DFT results

DFT-HSE06 gives a Ti-for-Hf substitution complexed with an O vacancy (Ti_Hf–V_O) in monoclinic HfO2 (most stable geometry for each charge state) (remark: not checked against measurements) a trace of the relaxation volume tensor for q = +1, E_F at the VBM of -3.2 Å³ and a defect relaxation volume in charge state +1 at E_F = E_CBM of -3.1 Å³.
DD-r2SCAN gives a Zn-for-Ga substitution complexed with an interstitial F atom (Zn_Ga–F_i) in GaN (most stable geometry for each charge state) (remark: not checked against measurements) a defect relaxation volume for q = 0 of 11.4 Å³, a formation energy sensitivity to equibiaxial tensile strain in the (001) plane for the defect with charge 0, ∂E_form/∂ε of -269 meV/%, a rate of change of the formation energy with uniaxial-stress tensile strain along [100], q = 0, lowest value over orientations of -139 meV/% and a strain sensitivity of the defect formation energy under [100] uniaxial tensile stress, signed maximum over orientations (q = 0) of -36 meV/%.
DFT-HSE06 gives Pt on Si's site next to interstitial Na in diamond cubic Si (Fd-3m) (in its lowest form at each charge) (remark: the spin is unsure) a trace of the relaxation volume tensor for q = -1, E_F at the VBM of 12.2 Å³, a defect relaxation volume in charge state -1 at E_F = E_CBM of 15.0 Å³, a (dE_f/dε_∥)_min over orientations, (001) biaxial strain, tension positive, q = -1, E_F = E_VBM of -259 meV/%, a maximum dE_f/dε over defect orientations for biaxial tensile strain in the (001) plane, q = -1, E_F at the VBM of -11 meV/%, a strain derivative of the defect formation energy for uniaxial stress along [110] (tensile strain positive), charge state -1, E_F at the VBM, minimum over defect orientations of -127 meV/% and a max ∂E_form/∂ε for [110] uniaxial stress, tension positive, maximum taken over orientations, charge state q = -1, ε_F = VBM of -5 meV/%.
DFT-HSE06 gives Sc on Mg's site next to a vacancy of O in MgO (Fm-3m) (in its lowest form at each charge) (remark: not checked against measurements) a defect relaxation volume for q = 0 of 7.7 Å³.